When a Zn atom (bonded to 5 O; 3.78 Å from the defect) at interstitial H (charge -1; as H on metal; nearest metals In at 1.8 Å, In at 2.0 Å, Ga at 3.0 Å, Ga at 3.0 Å and In at 3.1 Å) in amorphous InGaZnO4 is calculated with r²SCAN (remark: such values missed their lab check; a learned potential made the glass; usually not the lowest form at this charge; includes a lasting rearrangement of the glass), the C_Q (e²qQ/h) of ⁶⁷Zn is -20.3 MHz and the asymmetry parameter η of the electric field gradient tensor is 0.70.